- polar o-phase (Pca21) ZrO2 (111) film with 6 layers of metal ions and vacuum on both sides, polar axis c, with 1 × (OH⁻ added on the positive face and H⁺ added on the negative face), doped with 2 La for Zr and 1 O vacancy per 46 Å² cell, dopants in the outermost cation layer at the polarization's negative face: r2SCAN+rVV10 (remark: not checked against measurements; includes a lasting rearrangement of the host) mean bond-vector displacement upon doping in cation plane 1, counted from the positive polarization face 0.01 Å, mean bond-vector displacement upon doping in cation plane 2, counted from the positive polarization face 0.01 Å, mean bond-vector displacement upon doping in cation plane 3, counted from the positive polarization face 0.02 Å, mean bond-vector displacement upon doping in cation plane 4, counted from the positive polarization face 0.12 Å, mean bond-vector displacement upon doping in cation plane 5, counted from the positive polarization face 0.61 Å, mean bond-vector displacement upon doping in cation plane 6, counted from the positive polarization face 0.78 Å
- free-standing rs-MgO(100) (bulk space group Fm-3m, thickness of 7 cation layers), 3×3 cell, bare, doped with 1 Sr for Mg per 79 Å² cell, dopants in the second cation layer: r2SCAN+rVV10 (remark: not checked against measurements) average bond-vector distortion on doping, cation layer 1 counted from the dopant side 0.08 Å, average bond-vector distortion on doping, cation layer 2 counted from the dopant side 0.09 Å, average bond-vector distortion on doping, cation layer 3 counted from the dopant side 0.04 Å, average bond-vector distortion on doping, cation layer 4 counted from the dopant side 0.01 Å, average bond-vector distortion on doping, cation layer 5 counted from the dopant side 0.00 Å, average bond-vector distortion on doping, cation layer 6 counted from the dopant side 0.00 Å
- (0001) slab in vacuum with 7 cation layers cleaved from bulk wurtzite ZnO (space group P6_3mc), 2×2 cell, with 2 × (OH⁻ added on the positive face and H⁺ added on the negative face), doped with 2 N for O and 1 O vacancy per 36 Å² cell, dopants in the outermost cation layer at the polarization's negative face: r2SCAN+rVV10 (remark: not checked against measurements) mean bond-vector displacement upon doping in cation plane 1, counted from the positive polarization face 0.00 Å, mean bond-vector displacement upon doping in cation plane 2, counted from the positive polarization face 0.00 Å, mean bond-vector displacement upon doping in cation plane 3, counted from the positive polarization face 0.00 Å, mean bond-vector displacement upon doping in cation plane 4, counted from the positive polarization face 0.01 Å, mean bond-vector displacement upon doping in cation plane 5, counted from the positive polarization face 0.01 Å, mean bond-vector displacement upon doping in cation plane 6, counted from the positive polarization face 0.03 Å
- polar o-phase (Pca21) HfO2 (001) film with 6 layers of metal ions and vacuum on both sides, polar axis c, 1×2 cell, with 2 × (OH⁻ added on the positive face and H⁺ added on the negative face), doped with 1 Al for Hf and 1 interstitial H per 52 Å² cell, dopants in the middle layers: r2SCAN+rVV10 (remark: not checked against measurements) mean bond-vector displacement upon doping in cation plane 1, counted from the positive polarization face 0.04 Å, mean bond-vector displacement upon doping in cation plane 2, counted from the positive polarization face 0.10 Å, mean bond-vector displacement upon doping in cation plane 3, counted from the positive polarization face 0.23 Å, mean bond-vector displacement upon doping in cation plane 4, counted from the positive polarization face 0.05 Å, mean bond-vector displacement upon doping in cation plane 5, counted from the positive polarization face 0.03 Å, mean bond-vector displacement upon doping in cation plane 6, counted from the positive polarization face 0.01 Å